Calculated properties

diamond cubic Si, Sn_Si-Cr_i associate, charge +1, spin 5/2, about C2v symmetry, nucleus: Si with 4 Si at 2.32 to 2.36 Å, 4.83 Å from the atom with the most spin, mean of 2 alike by hybrid DFT (HSE06) (remark: the isotropic part lacks core polarization) -> isotropic hyperfine interaction with the ²⁹Si nucleus -3.80 MHz, ²⁹Si anisotropic HFCC A_aniso (A∥ = A_iso + 2A_aniso) -0.26 MHz
4H-CSi, Cd_Si, 4H polytype, charge 0, spin 1, on the hexagonal site of Si, about Cs symmetry, nucleus: Si with 4 C at 1.86 to 1.89 Å, 1.86 Å from the atom with the most spin by hybrid DFT (HSE06) (remark: the isotropic part lacks core polarization) -> isotropic hyperfine interaction with the ²⁹Si nucleus 10.8 MHz, ²⁹Si anisotropic HFCC A_aniso (A∥ = A_iso + 2A_aniso) -0.57 MHz